CdCN2(01-12) [R-3m] covered by Si2N2O(110) [Cmc21]; r2SCAN+rVV10 with HSE06 band edges; barrier height for holes going from the film to the substrate: -0.548 eV; barrier height for electrons going from the substrate to the film: 2.51 eV
ZrO2(111) [Fm-3m] covered by Nb(110) [Im-3m]; r2SCAN+rVV10 (remark: this method failed a lab check: work of separation); separation work: 2.07 J/m^2
interface between Ta3Co and SiO2; r²SCAN (remark: a learned potential made the glass); Φm,eff: 3.90 eV; vacuum work function of the separated metal slab: 4.03 eV; rigid work of separation: 2.17 J/m^2
BaSnO3(110) [Pm-3m] covered by LaSb5O12(10-14) [R-3m]; r2SCAN+rVV10 with HSE06 band edges; barrier height for holes going from the film to the substrate: -0.177 eV; barrier height for electrons going from the substrate to the film: 1.94 eV
SrSnO3/SrTiO3 heterojunction, pseudomorphic on AgTaO3(001); a dielectric-dependent hybrid with spin–orbit coupling; barrier height for holes going from the first layer to the second layer: -1.02 eV; computed energy gap of the first layer: 4.67 eV; computed energy gap of the second layer: 3.44 eV
F-43m BP(110) on I-42d CuInTe2(110); r2SCAN+rVV10; separation work: 0.924 J/m^2; shortest interatomic distance across the interface: 2.18 Å; interfacial dipole shift: 0.812 eV
La2Zr2O7(110) [Fd-3m] covered by Mg2Si(110) [Fm-3m]; r2SCAN+rVV10 with HSE06 band edges; barrier height for holes going from the film to the substrate: 3.59 eV; barrier height for electrons going from the substrate to the film: -1.42 eV
Bi(0001) [R-3m] covered by V(110) [Im-3m], fit 2; r2SCAN+rVV10; separation work: 1.56 J/m^2; shortest interatomic distance across the interface: 2.70 Å; work function difference (film minus the substrate): 0.863 eV
Cr on ZnS(001); r²SCAN; specific interfacial energy: 1.63 J/m^2
Os(0001)/1L GaTe contact; r2SCAN+rVV10 with HSE06 band edges (remark: this method failed a lab check: a barrier's change between two contacts, against spectra); φBn: 0.794 eV; φBp: 1.33 eV
N4YZr4 [#87]; r²SCAN; minimum coincidence cell area on a diamond(001) substrate for lattice mismatch up to 2%: 57 Å²; misfit strain for the best simple match to diamond(001): 10.1 %
Ba2ZnSb2(110) [Ibam] covered by La2Hf2O7(110) [Fd-3m], fit 2; r2SCAN+rVV10; separation work: 0.518 J/m^2; shortest interatomic distance across the interface: 2.38 Å; interfacial dipole shift: -0.0136 eV
SrZr0.25Ti0.75O3/Sr0.5Ca0.5Hf0.25Ti0.75O3 on CaZrO3(001); a dielectric-dependent hybrid with spin–orbit coupling; barrier height for holes going from the first layer to the second layer: 0.0539 eV; computed energy gap of the first layer: 3.67 eV; computed energy gap of the second layer: 3.84 eV
I4/mmm Mn3Ga(112) on Pnma YAlO3(110); r2SCAN+rVV10; shortest interatomic distance across the interface: 1.99 Å; interfacial dipole shift: 1.60 eV
Fm-3m Al(100) on Pna21 CdP2(100); r2SCAN+rVV10 with HSE06 band edges (remark: this method failed a lab check: a barrier's change between two metals on one substrate); φBn: 1.02 eV; φBp: 1.09 eV
In0.1875Al0.125Ga0.6875As/In0.5Al0.3125Ga0.1875As0.8125P0.1875 on GaAs(001); HSE06 with spin–orbit coupling; barrier height for electrons going from the first layer to the second layer: 0.0512 eV; barrier height for holes going from the first layer to the second layer: 0.114 eV; computed energy gap of the first layer: 1.23 eV; computed energy gap of the second layer: 1.39 eV
PbBi2Te4/SnSe2 vdW heterojunction; HSE06 with r2SCAN's spin-orbit shift; computed energy gap of the bottom layer: 1.45 eV
SrTiO3(110) [Pm-3m] covered by CeO2(110) [Fm-3m]; r2SCAN+rVV10 with HSE06 band edges; barrier height for holes going from the film to the substrate: -0.0102 eV; barrier height for electrons going from the substrate to the film: 0.132 eV
Ti5Si3(0001) [P63/mcm]/MgGeO3(11-1) [C2/c] contact; r2SCAN+rVV10 with HSE06 band edges (remark: this method failed a lab check: a barrier's change between two metals on one substrate); φBn: 0.828 eV; φBp: 3.76 eV
SnSe(010) [Cmcm] covered by BaTiO3(210) [P4mm]; r2SCAN+rVV10; separation work: 0.892 J/m^2; shortest interatomic distance across the interface: 2.13 Å; interfacial dipole shift: -2.07 eV
Au(110) [Fm-3m]/La2O3(01-11) [P-3m1] contact, fit 4; r2SCAN+rVV10 with HSE06 band edges (remark: this method failed a lab check: a barrier's change between two metals on one substrate); φBn: 2.87 eV; φBp: 2.40 eV
KxNa1−xNbO3 (x = 0.5)/LaxY1−xLuO3 (x = 0.5) heterojunction, pseudomorphic on SrSnO3(001); a dielectric-dependent hybrid with spin–orbit coupling; barrier height for holes going from the first layer to the second layer: -0.222 eV; computed energy gap of the first layer: 2.87 eV; computed energy gap of the second layer: 6.43 eV
Im-3m Nb(110) on Fm-3m CeO2(110); r2SCAN+rVV10; shortest interatomic distance across the interface: 2.06 Å; interfacial dipole shift: 1.57 eV
I4/mmm In(001) on Pmc21 InGaN2(010) [wurtzite (10-10)]; r2SCAN+rVV10 (remark: this method failed a lab check: work of separation); separation work: 1.60 J/m^2
P-3m1 PtTe2(0001) on R-3m NaInSe2(10-11); r2SCAN+rVV10; shortest interatomic distance across the interface: 3.04 Å; interfacial dipole shift: 0.457 eV
Pd2Si(0001) [P-62m]/Y6WO12(11-20) [R-3] contact; r2SCAN+rVV10 with HSE06 band edges (remark: this method failed a lab check: a barrier's change between two metals on one substrate); φBn: 1.47 eV; φBp: 2.95 eV
Cmcm NiB(010) on F-43m ScPdSb(100); r2SCAN+rVV10; shortest interatomic distance across the interface: 2.10 Å; interfacial dipole shift: 1.26 eV
LaSe(100) [Fm-3m] covered by V2B3(010) [Cmcm]; r2SCAN+rVV10; separation work: 2.15 J/m^2; shortest interatomic distance across the interface: 2.34 Å; work function difference (film minus the substrate): 1.68 eV
TbAsO4(100) [I41/amd] covered by KTbS2(0001) [R-3m]; r2SCAN+rVV10; separation work: 0.211 J/m^2; shortest interatomic distance across the interface: 2.79 Å; interfacial dipole shift: -0.989 eV
AuZn(110) [Pm-3m]/HfSiO4(101) [I41/amd] contact; r2SCAN+rVV10 with HSE06 band edges (remark: this method failed a lab check: a barrier's change between two metals on one substrate); φBn: 3.51 eV; φBp: 3.78 eV
HfO2(110) [Fm-3m] covered by BaTiO3(11-20) [R3m], fit 2; r2SCAN+rVV10; separation work: 1.99 J/m^2; shortest interatomic distance across the interface: 1.92 Å; interfacial dipole shift: -0.0676 eV
MgPSe3/HfS2 vdW heterojunction; r2SCAN+rVV10 with HSE06 band edges; barrier height for electrons going from the bottom layer to the top layer: 1.30 eV